Relaxed structures from a DFT study of these cases:
- a 2-atom Zn cluster on α-cristobalite SiO2(101) with 4.9 single silanols per nm²
- a single Zn adatom on α-cristobalite SiO2(101) with 4.9 single silanols per nm²
- a 3-atom Zn cluster on α-cristobalite SiO2(101) with 4.9 single silanols per nm²
- a 4-atom Zn cluster on α-cristobalite SiO2(101) with 4.9 single silanols per nm²
- a 5-atom Zn cluster on α-cristobalite SiO2(101) with 4.9 single silanols per nm²
- a 6-atom Zn cluster on α-cristobalite SiO2(101) with 4.9 single silanols per nm²

They can include metastable forms and reference structures, such as a clean host or a free molecule. Learned potentials proposed many of the starting structures, and made any amorphous part.

A slab (H16O64Si32Zn6), relaxed in r2SCAN+rVV10 with the first 40 atoms held:
118
Lattice="12.8567 0 0 -2.0524 12.6918 0 0 0 26.8" pbc="T T F"
H 7.08 2.814 2
H 3.353 5.987 2
H -0.375 9.16 2
H 8.755 12.333 2
H 1.73 0.184 2.474
H 10.859 3.357 2.474
H 7.132 6.53 2.474
H 3.405 9.703 2.474
O 5.86 1.102 3.332
O 2.133 4.275 3.332
O 11.262 7.448 3.332
O 7.535 10.621 3.332
Si 6.589 2.542 3.355
Si 2.862 5.715 3.355
Si -0.866 8.888 3.355
Si 8.264 12.061 3.355
Si 2.254 0.294 3.843
O 9.267 0.518 3.774
Si 11.383 3.467 3.843
O 5.539 3.691 3.774
Si 7.656 6.64 3.843
O 1.812 6.864 3.774
Si 3.929 9.813 3.843
O 10.941 10.037 3.774
O 0 2.816 3.898
O 9.129 5.989 3.898
O 5.402 9.162 3.898
O 1.675 12.335 3.898
Si 5.232 0.017 4.345
O 2.383 1.84 4.29
Si 1.505 3.19 4.345
O 11.512 5.013 4.29
Si 10.634 6.363 4.345
O 7.785 8.186 4.29
Si 6.907 9.536 4.345
O 4.058 11.359 4.29
O 7.806 2.578 4.414
O 4.078 5.75 4.414
O 0.351 8.923 4.414
O 9.48 12.096 4.414
Si 9.107 1.719 4.853
O 10.406 2.677 4.864
Si 5.378 4.894 4.851
O 6.681 5.848 4.863
Si 1.651 8.065 4.852
O 2.952 9.021 4.862
Si 10.778 11.237 4.85
O -0.776 12.193 4.864
O 5.225 0.649 5.834
O 1.516 3.835 5.822
O 10.646 7.006 5.824
O 6.951 10.185 5.816
O 1.466 7.481 6.346
O 10.573 10.647 6.339
O 8.929 1.143 6.354
O 5.191 4.332 6.354
O 5.468 8.532 7.213
Si 6.259 9.944 7.244
Si 4.581 0.437 7.298
O 0.066 2.183 7.256
Si 0.85 3.601 7.268
O 9.211 5.349 7.263
Si 9.987 6.773 7.273
O 1.731 11.721 7.316
O 5.241 11.158 7.546
O -0.166 4.81 7.608
O 8.965 7.976 7.614
O 3.598 1.665 7.659
Si 9.406 1.348 7.888
Si 5.675 4.564 7.881
Si 1.946 7.707 7.878
Si 11.066 10.858 7.866
O 7.137 3.931 8.133
O 3.42 7.097 8.127
O -0.33 10.221 8.091
O 10.877 0.748 8.156
O 2.068 9.274 8.234
O -1.653 12.427 8.216
O 9.503 2.913 8.27
O 5.811 6.129 8.252
O 5.771 0.446 8.4
Si 12.434 1.113 8.378
O 2.014 3.629 8.387
Si 8.686 4.3 8.385
O 11.152 6.803 8.394
Si 4.961 7.497 8.36
O 7.405 9.966 8.386
Si 1.201 10.629 8.399
Si 8.731 9.112 8.748
Si 5.026 12.247 8.726
O 8.362 0.544 8.834
Si 3.349 2.809 8.785
O 4.623 3.808 8.849
Si -0.383 5.941 8.752
O 0.898 6.925 8.832
O 10.005 10.104 8.83
O 5.186 8.208 9.812
O -0.176 1.749 9.854
O 8.889 4.961 9.861
O 1.319 11.221 9.9
O 4.723 11.471 10.124
H 0.718 1.676 10.215
O 2.987 2.181 10.233
H 9.774 4.878 10.245
O -0.743 5.251 10.179
H 6.08 8.14 10.176
O 8.364 8.421 10.176
H 4.983 10.542 10.189
H 2.2 11.357 10.268
H 8.852 7.636 10.442
H -0.256 4.469 10.456
H 3.685 1.824 10.803
Zn 6.658 2.776 11.283
Zn 8.053 12.282 11.5
Zn 10.027 2.361 11.891
Zn 7.901 0.726 12.264
Zn 5.366 0.955 12.648
Zn 6.955 2.645 13.804

A slab (H16O64Si32Zn6), relaxed in r2SCAN+rVV10 with the first 40 atoms held:
118
Lattice="12.8567 0 0 -2.0524 12.6918 0 0 0 26.8" pbc="T T F"
H 7.08 2.814 2
H 3.353 5.987 2
H -0.375 9.16 2
H 8.755 12.333 2
H 1.73 0.184 2.474
H 10.859 3.357 2.474
H 7.132 6.53 2.474
H 3.405 9.703 2.474
O 5.86 1.102 3.332
O 2.133 4.275 3.332
O 11.262 7.448 3.332
O 7.535 10.621 3.332
Si 6.589 2.542 3.355
Si 2.862 5.715 3.355
Si -0.866 8.888 3.355
Si 8.264 12.061 3.355
Si 2.254 0.294 3.843
O 9.267 0.518 3.774
Si 11.383 3.467 3.843
O 5.539 3.691 3.774
Si 7.656 6.64 3.843
O 1.812 6.864 3.774
Si 3.929 9.813 3.843
O 10.941 10.037 3.774
O 0 2.816 3.898
O 9.129 5.989 3.898
O 5.402 9.162 3.898
O 1.675 12.335 3.898
Si 5.232 0.017 4.345
O 2.383 1.84 4.29
Si 1.505 3.19 4.345
O 11.512 5.013 4.29
Si 10.634 6.363 4.345
O 7.785 8.186 4.29
Si 6.907 9.536 4.345
O 4.058 11.359 4.29
O 7.806 2.578 4.414
O 4.078 5.75 4.414
O 0.351 8.923 4.414
O 9.48 12.096 4.414
Si 9.104 1.717 4.849
Si 1.652 8.068 4.849
O 10.405 2.674 4.864
Si 5.379 4.892 4.853
O 6.679 5.849 4.863
O 2.954 9.021 4.862
Si 10.78 11.238 4.851
O -0.776 12.195 4.861
O 5.277 0.667 5.815
O 1.499 3.824 5.832
O 10.64 7.003 5.825
O 6.92 10.176 5.825
O 8.897 1.121 6.334
O 10.6 10.654 6.344
O 5.202 4.323 6.357
O 1.466 7.504 6.351
Si 4.587 0.43 7.245
O 1.742 11.711 7.216
O 0.049 2.212 7.313
Si 0.853 3.614 7.296
O 9.186 5.363 7.27
Si 9.977 6.777 7.275
O 5.487 8.516 7.264
Si 6.26 9.941 7.273
O 3.573 1.646 7.548
O 8.971 7.992 7.617
O 5.236 11.144 7.61
O -0.127 4.846 7.654
Si 9.391 1.332 7.861
Si 5.672 4.524 7.894
Si 1.95 7.741 7.876
Si 11.083 10.889 7.873
O 10.853 0.701 8.088
O 3.411 7.108 8.132
O -0.304 10.276 8.128
O 9.524 2.904 8.201
O 7.143 3.919 8.164
O 2.089 9.307 8.243
O -1.652 12.458 8.219
O 5.776 6.087 8.288
O 5.735 0.446 8.385
Si 12.383 1.114 8.393
O 2.04 3.619 8.398
Si 8.701 4.277 8.375
O 11.14 6.796 8.396
Si 4.958 7.474 8.392
O 7.423 9.975 8.395
Si 1.238 10.673 8.36
Si 3.347 2.731 8.729
Si 5.006 12.279 8.746
O 8.332 0.578 8.826
O 4.628 3.722 8.839
Si -0.374 5.985 8.784
O 0.892 6.994 8.843
Si 8.754 9.131 8.753
O 10.032 10.116 8.829
O 1.465 11.375 9.815
O 12.502 1.7 9.896
O 8.951 4.89 9.865
O 5.161 8.15 9.86
O 3.031 1.95 10.121
H 3.303 1.027 10.195
H 9.853 4.838 10.211
O -0.721 5.354 10.235
O 8.405 8.458 10.192
H 2.361 11.31 10.176
O 4.638 11.585 10.172
H 0.527 1.841 10.26
H 6.028 8.035 10.27
H 5.108 10.784 10.421
H 8.99 7.783 10.546
H -0.006 5.013 10.795
Zn 2.727 6.327 11.397
Zn 6.257 2.72 11.55
Zn 6.958 5.485 11.889
Zn 4.492 4.591 12.129
Zn 1.983 4.019 12.319
Zn 3.001 5.801 13.892

A slab (H16O64Si32Zn6), relaxed in r2SCAN+rVV10 with the first 40 atoms held:
118
Lattice="12.8567 0 0 -2.0524 12.6918 0 0 0 26.8" pbc="T T F"
H 7.08 2.814 2
H 3.353 5.987 2
H -0.375 9.16 2
H 8.755 12.333 2
H 1.73 0.184 2.474
H 10.859 3.357 2.474
H 7.132 6.53 2.474
H 3.405 9.703 2.474
O 5.86 1.102 3.332
O 2.133 4.275 3.332
O 11.262 7.448 3.332
O 7.535 10.621 3.332
Si 6.589 2.542 3.355
Si 2.862 5.715 3.355
Si -0.866 8.888 3.355
Si 8.264 12.061 3.355
Si 2.254 0.294 3.843
O 9.267 0.518 3.774
Si 11.383 3.467 3.843
O 5.539 3.691 3.774
Si 7.656 6.64 3.843
O 1.812 6.864 3.774
Si 3.929 9.813 3.843
O 10.941 10.037 3.774
O 0 2.816 3.898
O 9.129 5.989 3.898
O 5.402 9.162 3.898
O 1.675 12.335 3.898
Si 5.232 0.017 4.345
O 2.383 1.84 4.29
Si 1.505 3.19 4.345
O 11.512 5.013 4.29
Si 10.634 6.363 4.345
O 7.785 8.186 4.29
Si 6.907 9.536 4.345
O 4.058 11.359 4.29
O 7.806 2.578 4.414
O 4.078 5.75 4.414
O 0.351 8.923 4.414
O 9.48 12.096 4.414
Si 5.374 4.894 4.85
Si 9.107 1.721 4.852
O 10.408 2.676 4.865
O 6.682 5.842 4.866
Si 1.651 8.067 4.852
O 2.954 9.022 4.863
Si 10.776 11.237 4.852
O -0.774 12.188 4.865
O 5.245 0.629 5.843
O 1.517 3.832 5.822
O 10.671 6.981 5.835
O 6.974 10.177 5.818
O 5.143 4.337 6.348
O 10.545 10.66 6.342
O 8.923 1.157 6.357
O 1.469 7.506 6.354
O 5.544 8.462 7.198
Si 6.306 9.89 7.247
Si 4.605 0.384 7.306
O 0.123 2.131 7.254
Si 0.875 3.567 7.275
O 9.241 5.324 7.285
Si 10.042 6.733 7.296
O 1.732 11.682 7.283
O -0.16 4.751 7.639
O 9.018 7.939 7.626
O 5.258 11.082 7.553
O 3.624 1.605 7.68
Si 9.416 1.348 7.887
Si 5.671 4.514 7.866
Si 1.96 7.698 7.885
Si 11.063 10.834 7.866
O 7.136 3.853 8.006
O -0.33 10.176 8.02
O 10.888 0.736 8.116
O 3.445 7.099 8.092
O 9.499 2.899 8.323
O 5.814 6.069 8.29
O 2.063 9.256 8.309
O -1.652 12.393 8.264
O 5.79 0.35 8.415
Si 12.441 1.09 8.38
O 2.057 3.599 8.372
Si 8.655 4.277 8.367
O 11.2 6.738 8.42
Si 4.99 7.457 8.351
O 7.447 9.922 8.39
Si 1.186 10.612 8.37
Si 5.075 12.19 8.714
O 8.369 0.53 8.822
Si 3.365 2.756 8.793
Si -0.325 5.885 8.795
O 0.93 6.903 8.832
Si 8.768 9.06 8.766
O 4.655 3.737 8.856
O 10.031 10.067 8.85
O 8.792 5.021 9.809
O 5.181 8.204 9.793
O 1.335 11.355 9.804
O -0.235 1.759 9.852
H 4.88 10.443 10.094
O 4.959 11.407 10.143
H 0.666 1.805 10.202
O 2.976 2.135 10.238
H 6.07 8.171 10.172
O 8.41 8.345 10.182
H 12.098 4.313 10.322
O -0.441 5.218 10.259
H 8.805 7.481 10.348
H 8.492 4.505 10.573
H 1.388 10.857 10.624
H 3.622 1.6 10.719
Zn 6.371 3.019 11.383
Zn 8.082 12.329 11.551
Zn 8.532 1.643 11.728
Zn 5.833 0.663 12.141
Zn 5.899 11.683 12.662
Zn 3.452 10.953 12.834

A slab (H16O64Si32Zn6), relaxed in r2SCAN+rVV10 with the first 40 atoms held:
118
Lattice="12.8567 0 0 -2.0524 12.6918 0 0 0 26.8" pbc="T T F"
H 7.08 2.814 2
H 3.353 5.987 2
H -0.375 9.16 2
H 8.755 12.333 2
H 1.73 0.184 2.474
H 10.859 3.357 2.474
H 7.132 6.53 2.474
H 3.405 9.703 2.474
O 5.86 1.102 3.332
O 2.133 4.275 3.332
O 11.262 7.448 3.332
O 7.535 10.621 3.332
Si 6.589 2.542 3.355
Si 2.862 5.715 3.355
Si -0.866 8.888 3.355
Si 8.264 12.061 3.355
Si 2.254 0.294 3.843
O 9.267 0.518 3.774
Si 11.383 3.467 3.843
O 5.539 3.691 3.774
Si 7.656 6.64 3.843
O 1.812 6.864 3.774
Si 3.929 9.813 3.843
O 10.941 10.037 3.774
O 0 2.816 3.898
O 9.129 5.989 3.898
O 5.402 9.162 3.898
O 1.675 12.335 3.898
Si 5.232 0.017 4.345
O 2.383 1.84 4.29
Si 1.505 3.19 4.345
O 11.512 5.013 4.29
Si 10.634 6.363 4.345
O 7.785 8.186 4.29
Si 6.907 9.536 4.345
O 4.058 11.359 4.29
O 7.806 2.578 4.414
O 4.078 5.75 4.414
O 0.351 8.923 4.414
O 9.48 12.096 4.414
Si 5.374 4.894 4.847
Si 1.653 8.066 4.848
Si 9.106 1.721 4.855
O 10.409 2.674 4.865
O 6.682 5.842 4.865
O 2.953 9.024 4.862
Si 10.778 11.235 4.851
O -0.777 12.193 4.865
O 5.231 0.656 5.83
O 1.51 3.823 5.83
O 10.669 6.98 5.836
O 6.958 10.188 5.816
O 5.139 4.325 6.338
O 1.488 7.475 6.339
O 10.574 10.637 6.337
O 8.925 1.163 6.364
O 5.535 8.486 7.206
Si 4.587 0.424 7.292
O 0.084 2.178 7.295
Si 0.866 3.601 7.289
O 9.247 5.315 7.283
Si 10.028 6.734 7.293
Si 6.296 9.914 7.255
O 1.731 11.714 7.281
O -0.138 4.814 7.639
O 9.004 7.941 7.619
O 5.255 11.102 7.582
O 3.601 1.644 7.669
Si 5.681 4.518 7.847
Si 9.393 1.341 7.903
Si 1.998 7.713 7.858
Si 11.081 10.828 7.864
O 7.138 3.844 7.983
O 10.873 0.74 8.148
O 3.467 7.091 8.104
O -0.307 10.202 8.068
O 5.849 6.076 8.241
O 2.117 9.284 8.201
O -1.652 12.403 8.212
O 5.777 0.408 8.39
Si 12.43 1.08 8.368
O 9.486 2.892 8.352
O 2.038 3.616 8.398
Si 8.646 4.278 8.37
O 11.183 6.758 8.425
Si 5.015 7.455 8.35
O 7.451 9.939 8.387
Si 1.223 10.62 8.371
Si 5.028 12.214 8.735
O 8.363 0.508 8.835
Si 3.368 2.788 8.796
O 4.647 3.779 8.846
Si -0.319 5.952 8.787
O 0.952 6.953 8.823
Si 8.766 9.069 8.758
O 10.038 10.066 8.837
O 8.765 5.053 9.794
O 5.237 8.154 9.808
O -0.22 1.673 9.887
O 1.336 11.213 9.872
O 4.704 11.467 10.149
H 0.69 1.738 10.216
H 6.136 8.104 10.163
O 8.406 8.353 10.174
H 2.216 11.348 10.242
O 3.011 2.174 10.252
O -0.52 5.293 10.254
H 8.812 7.496 10.349
H 4.995 10.552 10.251
H 8.529 4.548 10.588
H 3.729 1.862 10.826
H 0.265 5.166 10.79
Zn 10.847 2.334 11.351
Zn 6.19 3.521 11.675
Zn 7.575 12.491 11.751
Zn 6.078 1.004 11.983
Zn 8.395 2.157 12.007
Zn 6.704 2.525 13.938

A slab (H16O64Si32Zn6), relaxed in r2SCAN+rVV10 with the first 40 atoms held:
118
Lattice="12.8567 0 0 -2.0524 12.6918 0 0 0 26.8" pbc="T T F"
H 7.08 2.814 2
H 3.353 5.987 2
H -0.375 9.16 2
H 8.755 12.333 2
H 1.73 0.184 2.474
H 10.859 3.357 2.474
H 7.132 6.53 2.474
H 3.405 9.703 2.474
O 5.86 1.102 3.332
O 2.133 4.275 3.332
O 11.262 7.448 3.332
O 7.535 10.621 3.332
Si 6.589 2.542 3.355
Si 2.862 5.715 3.355
Si -0.866 8.888 3.355
Si 8.264 12.061 3.355
Si 2.254 0.294 3.843
O 9.267 0.518 3.774
Si 11.383 3.467 3.843
O 5.539 3.691 3.774
Si 7.656 6.64 3.843
O 1.812 6.864 3.774
Si 3.929 9.813 3.843
O 10.941 10.037 3.774
O 0 2.816 3.898
O 9.129 5.989 3.898
O 5.402 9.162 3.898
O 1.675 12.335 3.898
Si 5.232 0.017 4.345
O 2.383 1.84 4.29
Si 1.505 3.19 4.345
O 11.512 5.013 4.29
Si 10.634 6.363 4.345
O 7.785 8.186 4.29
Si 6.907 9.536 4.345
O 4.058 11.359 4.29
O 7.806 2.578 4.414
O 4.078 5.75 4.414
O 0.351 8.923 4.414
O 9.48 12.096 4.414
Si 9.11 1.722 4.85
Si 10.776 11.236 4.85
O 10.409 2.678 4.864
Si 5.377 4.893 4.853
O 6.681 5.846 4.863
Si 1.649 8.065 4.853
O 2.952 9.021 4.865
O -0.774 12.188 4.866
O 5.232 0.625 5.845
O 1.53 3.839 5.819
O 10.669 7.009 5.82
O 6.937 10.176 5.823
O 1.452 7.489 6.35
O 10.541 10.654 6.337
O 8.946 1.157 6.355
O 5.182 4.329 6.354
O 0.154 2.115 7.232
O 9.227 5.327 7.214
O 5.496 8.494 7.231
Si 4.612 0.393 7.319
Si 0.887 3.56 7.267
Si 10.011 6.745 7.263
Si 6.28 9.91 7.266
O 1.759 11.677 7.331
O -0.166 4.73 7.623
O 8.982 7.939 7.609
O 5.253 11.11 7.606
O 3.62 1.61 7.689
Si 9.45 1.369 7.879
Si 5.687 4.535 7.879
Si 1.937 7.665 7.885
Si 11.059 10.82 7.86
O -0.334 10.159 8.012
O 10.919 0.759 8.129
O 7.159 3.909 8.084
O 3.42 7.065 8.09
O 9.544 2.93 8.28
O 5.811 6.096 8.273
O 2.039 9.222 8.307
O -1.64 12.376 8.262
O 5.807 0.392 8.413
Si 12.48 1.087 8.376
O 2.059 3.607 8.375
Si 8.698 4.302 8.356
O 11.174 6.752 8.385
Si 4.955 7.462 8.366
O 7.442 9.931 8.387
Si 1.18 10.589 8.379
Si 5.096 12.249 8.742
O 8.405 0.567 8.818
Si 3.375 2.771 8.797
Si -0.379 5.869 8.76
O 0.905 6.853 8.829
Si 8.751 9.057 8.76
O 10.029 10.047 8.841
O 4.66 3.755 8.854
O -0.138 1.763 9.836
O 8.871 5.024 9.809
O 5.113 8.167 9.826
O 1.328 11.292 9.835
H 0.761 1.721 10.192
O 2.982 2.162 10.246
O -0.728 5.187 10.191
H 6.007 8.193 10.193
O 8.401 8.333 10.173
O 5.022 11.554 10.218
H 9.697 4.845 10.28
H 8.721 7.432 10.301
H 4.662 10.661 10.289
H -0.368 4.316 10.389
H 1.056 10.818 10.623
H 3.653 1.742 10.805
Zn 6.724 2.745 11.346
Zn 8.215 12.654 11.621
Zn 7.693 0.352 12.04
Zn 9.522 2.469 12.072
Zn 5.315 1.079 12.784
Zn 7.323 2.45 13.746

A slab (H16O64Si32Zn6), relaxed in PBEsol with the first 40 atoms held:
118
Lattice="12.8567 0 0 -2.0524 12.6918 0 0 0 26.8" pbc="T T F"
H 7.08 2.814 2
H 3.353 5.987 2
H -0.375 9.16 2
H 8.755 12.333 2
H 1.73 0.184 2.474
H 10.859 3.357 2.474
H 7.132 6.53 2.474
H 3.405 9.703 2.474
O 5.86 1.102 3.332
O 2.133 4.275 3.332
O 11.262 7.448 3.332
O 7.535 10.621 3.332
Si 6.589 2.542 3.355
Si 2.862 5.715 3.355
Si -0.866 8.888 3.355
Si 8.264 12.061 3.355
Si 2.254 0.294 3.843
O 9.267 0.518 3.774
Si 11.383 3.467 3.843
O 5.539 3.691 3.774
Si 7.656 6.64 3.843
O 1.812 6.864 3.774
Si 3.929 9.813 3.843
O 10.941 10.037 3.774
O 0 2.816 3.898
O 9.129 5.989 3.898
O 5.402 9.162 3.898
O 1.675 12.335 3.898
Si 5.232 0.017 4.345
O 2.383 1.84 4.29
Si 1.505 3.19 4.345
O 11.512 5.013 4.29
Si 10.634 6.363 4.345
O 7.785 8.186 4.29
Si 6.907 9.536 4.345
O 4.058 11.359 4.29
O 7.806 2.578 4.414
O 4.078 5.75 4.414
O 0.351 8.923 4.414
O 9.48 12.096 4.414
Si 9.111 1.72 4.868
O 10.415 2.679 4.881
Si 5.375 4.893 4.862
O 6.69 5.84 4.883
Si 1.655 8.066 4.866
O 2.96 9.025 4.879
Si 10.777 11.235 4.866
O -0.768 12.188 4.882
O 1.519 3.836 5.828
O 6.977 10.184 5.823
O 5.242 0.614 5.862
O 10.678 6.964 5.85
O 8.938 1.181 6.393
O 5.126 4.345 6.37
O 1.488 7.513 6.382
O 10.53 10.667 6.366
O 5.538 8.462 7.2
Si 4.609 0.381 7.34
O 0.128 2.124 7.273
Si 0.875 3.569 7.286
O 9.239 5.318 7.337
Si 10.052 6.724 7.322
Si 6.304 9.894 7.256
O 1.701 11.694 7.33
O -0.169 4.754 7.646
O 9.02 7.939 7.628
O 5.253 11.088 7.571
O 3.644 1.626 7.711
Si 9.413 1.364 7.941
Si 5.661 4.528 7.893
Si 1.963 7.713 7.927
Si 11.047 10.833 7.901
O 7.119 3.84 8.026
O -0.347 10.157 8.045
O 10.892 0.765 8.199
O 3.452 7.119 8.175
O 5.83 6.083 8.326
O -1.654 12.391 8.318
Si 12.458 1.106 8.437
O 9.484 2.912 8.419
O 2.059 3.626 8.388
Si 8.626 4.29 8.431
Si 5.008 7.48 8.394
O 2.063 9.273 8.366
O 7.448 9.933 8.405
Si 1.161 10.62 8.428
O 5.789 0.341 8.465
O 11.204 6.748 8.461
Si 3.361 2.773 8.828
Si -0.323 5.874 8.827
Si 8.757 9.046 8.785
Si 5.078 12.172 8.764
O 8.371 0.524 8.871
O 4.651 3.766 8.915
O 0.933 6.902 8.871
O 10.021 10.059 8.902
O 5.269 8.245 9.826
O -0.158 1.793 9.902
O 8.702 5.06 9.873
O 1.264 11.358 9.871
H 6.202 8.206 10.136
H 4.997 10.393 10.13
H 0.774 1.806 10.212
O 8.352 8.298 10.185
O 4.962 11.373 10.192
O 2.926 2.166 10.275
H -0.564 4.215 10.313
O -0.463 5.183 10.286
H 8.686 7.385 10.294
H 8.345 4.542 10.632
H 1.475 10.864 10.684
H 3.6 1.697 10.82
Zn 6.162 3.36 11.57
Zn 8.313 1.898 11.767
Zn 7.953 12.643 11.863
Zn 5.617 0.912 12.092
Zn 3.239 11.149 12.726
Zn 5.678 11.953 12.76

A slab (H16O64Si32Zn6), relaxed in rev-vdW-DF2 with the first 40 atoms held:
118
Lattice="12.8567 0 0 -2.0524 12.6918 0 0 0 26.8" pbc="T T F"
H 7.08 2.814 2
H 3.353 5.987 2
H -0.375 9.16 2
H 8.755 12.333 2
H 1.73 0.184 2.474
H 10.859 3.357 2.474
H 7.132 6.53 2.474
H 3.405 9.703 2.474
O 5.86 1.102 3.332
O 2.133 4.275 3.332
O 11.262 7.448 3.332
O 7.535 10.621 3.332
Si 6.589 2.542 3.355
Si 2.862 5.715 3.355
Si -0.866 8.888 3.355
Si 8.264 12.061 3.355
Si 2.254 0.294 3.843
O 9.267 0.518 3.774
Si 11.383 3.467 3.843
O 5.539 3.691 3.774
Si 7.656 6.64 3.843
O 1.812 6.864 3.774
Si 3.929 9.813 3.843
O 10.941 10.037 3.774
O 0 2.816 3.898
O 9.129 5.989 3.898
O 5.402 9.162 3.898
O 1.675 12.335 3.898
Si 5.232 0.017 4.345
O 2.383 1.84 4.29
Si 1.505 3.19 4.345
O 11.512 5.013 4.29
Si 10.634 6.363 4.345
O 7.785 8.186 4.29
Si 6.907 9.536 4.345
O 4.058 11.359 4.29
O 7.806 2.578 4.414
O 4.078 5.75 4.414
O 0.351 8.923 4.414
O 9.48 12.096 4.414
Si 9.108 1.717 4.872
O 10.417 2.677 4.892
Si 5.375 4.89 4.868
O 6.69 5.843 4.892
Si 1.653 8.062 4.871
O 2.962 9.024 4.89
Si 10.776 11.233 4.87
O -0.767 12.188 4.892
O 1.519 3.838 5.834
O 10.678 6.985 5.847
O 6.969 10.185 5.828
O 5.25 0.631 5.857
O 8.915 1.153 6.387
O 5.13 4.321 6.372
O 1.464 7.488 6.38
O 10.525 10.647 6.366
O 5.543 8.454 7.222
Si 4.607 0.387 7.33
O 0.134 2.114 7.278
Si 0.875 3.567 7.295
O 9.252 5.303 7.306
Si 10.042 6.729 7.315
Si 6.299 9.897 7.269
O 1.73 11.675 7.316
O 8.994 7.931 7.638
O 5.236 11.086 7.585
O 3.608 1.612 7.694
O -0.182 4.747 7.66
Si 9.423 1.33 7.927
Si 5.682 4.493 7.894
Si 1.973 7.678 7.919
Si 11.071 10.809 7.893
O 7.147 3.803 8.02
O -0.32 10.122 8.018
O 10.9 0.696 8.141
O 3.458 7.051 8.125
O 5.859 6.055 8.319
O 2.102 9.244 8.346
O -1.615 12.372 8.304
Si 12.456 1.069 8.419
O 9.535 2.887 8.387
O 2.056 3.625 8.409
Si 8.661 4.26 8.403
Si 5.006 7.439 8.389
O 7.447 9.942 8.42
Si 1.19 10.59 8.404
O 5.784 0.371 8.462
O 11.195 6.756 8.459
Si 3.361 2.758 8.828
Si -0.334 5.877 8.836
Si 8.758 9.05 8.798
Si 5.066 12.185 8.775
O 8.377 0.521 8.88
O 4.665 3.732 8.912
O 0.936 6.893 8.884
O 10.043 10.044 8.901
O 8.763 5.031 9.849
O 5.2 8.183 9.846
O -0.226 1.744 9.902
O 1.294 11.321 9.861
H 6.108 8.147 10.211
O 8.376 8.321 10.218
H 4.891 10.426 10.156
O 4.933 11.402 10.21
H 0.686 1.775 10.255
O 2.952 2.123 10.279
H 12.15 4.256 10.348
O -0.47 5.199 10.306
H 8.759 7.436 10.367
H 8.414 4.545 10.625
H 1.391 10.783 10.666
H 3.59 1.553 10.75
Zn 8.092 11.996 11.738
Zn 6.41 3.25 11.78
Zn 8.655 1.606 11.972
Zn 5.707 0.688 12.334
Zn 3.184 10.754 12.863
Zn 5.787 11.59 13.092

A slab (H16O64Si32Zn6), relaxed in PBEsol with the first 40 atoms held:
118
Lattice="12.8567 0 0 -2.0524 12.6918 0 0 0 26.8" pbc="T T F"
H 7.08 2.814 2
H 3.353 5.987 2
H -0.375 9.16 2
H 8.755 12.333 2
H 1.73 0.184 2.474
H 10.859 3.357 2.474
H 7.132 6.53 2.474
H 3.405 9.703 2.474
O 5.86 1.102 3.332
O 2.133 4.275 3.332
O 11.262 7.448 3.332
O 7.535 10.621 3.332
Si 6.589 2.542 3.355
Si 2.862 5.715 3.355
Si -0.866 8.888 3.355
Si 8.264 12.061 3.355
Si 2.254 0.294 3.843
O 9.267 0.518 3.774
Si 11.383 3.467 3.843
O 5.539 3.691 3.774
Si 7.656 6.64 3.843
O 1.812 6.864 3.774
Si 3.929 9.813 3.843
O 10.941 10.037 3.774
O 0 2.816 3.898
O 9.129 5.989 3.898
O 5.402 9.162 3.898
O 1.675 12.335 3.898
Si 5.232 0.017 4.345
O 2.383 1.84 4.29
Si 1.505 3.19 4.345
O 11.512 5.013 4.29
Si 10.634 6.363 4.345
O 7.785 8.186 4.29
Si 6.907 9.536 4.345
O 4.058 11.359 4.29
O 7.806 2.578 4.414
O 4.078 5.75 4.414
O 0.351 8.923 4.414
O 9.48 12.096 4.414
Si 9.109 1.719 4.871
O 10.415 2.675 4.882
Si 5.376 4.894 4.859
O 6.69 5.842 4.882
Si 1.657 8.065 4.859
O 2.958 9.028 4.878
Si 10.781 11.233 4.867
O -0.771 12.195 4.881
O 5.23 0.651 5.843
O 1.502 3.813 5.844
O 10.675 6.969 5.849
O 6.964 10.198 5.819
O 8.926 1.184 6.398
O 5.128 4.342 6.362
O 1.504 7.469 6.359
O 10.584 10.637 6.365
O 5.533 8.491 7.207
Si 4.58 0.435 7.313
Si 0.862 3.609 7.317
O 9.255 5.31 7.334
Si 10.037 6.733 7.316
Si 6.294 9.925 7.261
O 1.685 11.742 7.312
O 0.067 2.19 7.354
O 8.999 7.945 7.616
O 5.244 11.114 7.586
O 3.612 1.679 7.685
O -0.135 4.839 7.66
Si 5.677 4.543 7.877
Si 2.007 7.734 7.884
Si 11.072 10.834 7.908
Si 9.38 1.35 7.954
O 7.129 3.842 8.006
O 10.86 0.743 8.213
O 3.476 7.111 8.174
O 2.133 9.313 8.205
O -0.315 10.204 8.151
O 5.868 6.101 8.285
O -1.661 12.41 8.261
O 5.764 0.41 8.428
Si 12.42 1.094 8.445
O 9.471 2.899 8.437
O 2.039 3.643 8.432
Si 8.63 4.29 8.431
Si 5.032 7.487 8.393
O 7.449 9.961 8.4
Si 1.222 10.639 8.423
O 11.187 6.786 8.46
Si 3.372 2.811 8.831
Si -0.311 5.973 8.823
Si 8.752 9.061 8.772
Si 5.016 12.203 8.771
O 8.347 0.509 8.889
O 4.648 3.816 8.901
O 0.959 6.985 8.865
O 10.027 10.06 8.886
O 5.296 8.216 9.838
O 8.707 5.079 9.86
O 1.395 11.209 9.935
O -0.22 1.664 9.972
H 6.236 8.193 10.132
O 8.343 8.315 10.173
H 4.95 10.484 10.222
H 2.312 11.323 10.249
O 4.686 11.426 10.175
H 0.708 1.751 10.278
O 3.01 2.192 10.293
O -0.516 5.323 10.3
H 8.682 7.405 10.287
H 8.419 4.561 10.649
H 0.29 5.186 10.822
H 3.753 1.923 10.882
Zn 10.778 2.353 11.524
Zn 6.089 3.752 11.81
Zn 5.987 1.199 12.033
Zn 7.349 12.648 12.045
Zn 8.301 2.371 12.147
Zn 6.559 2.665 14.056
